Crystal	Symmetry	Theory	Remark	Magnetic moment [Bohr magnetons per atom]
Pr₂Co₂Al	No. 15	r2SCAN meta-GGA	4f moments left out	0.00